La2Mg7 in R-3m by r2SCAN+rVV10 -> shear modulus μ 22 GPa, Young modulus 55 GPa
ScNiCu in Cmcm, orthorhombic by r²SCAN -> shear modulus μ 45 GPa, Young modulus 120 GPa
Sc8C3N in R-3m, rhombohedral by r2SCAN+rVV10 -> shear modulus μ 60 GPa, Young modulus 149 GPa
Y2SiSe in I41/amd by r2SCAN+rVV10 -> shear modulus μ 51 GPa, Young modulus 125 GPa